Calculations on TaNbO5 (space group #10) with LAK (remark: doubtful: it includes the strain energy of another functional's geometry) yield an energy of formation of -2.92 eV per atom. With r2SCAN, we obtain for Au2BrCl (space group I41md) an energy of formation of -0.28 eV per atom. Calculations on BaSrHfTiO6 (space group Pmmm) with PBE (remark: doubtful: it includes the strain energy of another functional's geometry) yield an energy of formation of -3.17 eV per atom. With r2SCAN, we obtain for In2TaVO8 (space group #38) (remark: doubtful: it includes the strain energy of another functional's geometry) an energy of formation of -2.37 eV per atom. With PBEsol, we obtain for V2N (space group #141) an energy of formation of -1.02 eV per atom. Experiment gives V2N (P-31m) a formation enthalpy of -264.5 kJ/mol, or -0.9138 eV/atom (298 K). With WC, we obtain for zinc-blende GaAs an energy of formation of -0.33 eV per atom. As measured, GaAs (F-43m) has a formation enthalpy of -71 kJ/mol (298 K). With PBE, we obtain for Li6CdCl8 (space group #225) an energy of formation of -1.70 eV per atom. Calculations on PtSSe (space group #11) with MACE-MPA-0 (machine-learned potential) (remark: doubtful: it includes the strain energy of another functional's geometry) yield an energy of formation of -0.31 eV per atom. Calculations on KH2N (space group #138) with PBEsol yield an energy of formation of -0.41 eV per atom. Experiment gives KH2N (P21/m) a formation enthalpy of -130 kJ/mol. With r2SCAN, we obtain for Ga3Al3Sb2P4 (space group #8) (remark: doubtful: it includes the strain energy of another functional's geometry) an energy of formation of -0.46 eV per atom. Calculations on ordered GaTe0.5Se0.5 (space group #186) with PBE+D3(BJ) yield an energy of formation of -0.41 eV per atom. With PBE+D3(BJ), we obtain for HfZr2SnS8 (space group #8) an energy of formation of -1.36 eV per atom. With PBE, we obtain for AuCo3Sn4 (space group P2/m) (remark: doubtful: it includes the strain energy of another functional's geometry) an energy of formation of -0.04 eV per atom. With rev-vdW-DF2, we obtain for Pt3PdGe2Si2 (space group Pm) (remark: doubtful: it includes the strain energy of another functional's geometry) an energy of formation of -0.53 eV per atom. Calculations on lithium niobite (LiNbO2) with r2SCAN+D3(BJ)-ATM (remark: doubtful: it includes the strain energy of another functional's geometry) yield an energy of formation of -2.64 eV per atom. Calculations on WMoS3Te (space group Pm) with r2SCAN+rVV10 (remark: doubtful: it includes the strain energy of another functional's geometry) yield an energy of formation of -0.78 eV per atom.